Calculated properties

TiP2Se6 in Fdd2 / r²SCAN+rVV10 / calculated dE_g^dir/d ln V 0.92 eV / hydrostatic bulk modulus 12.3 GPa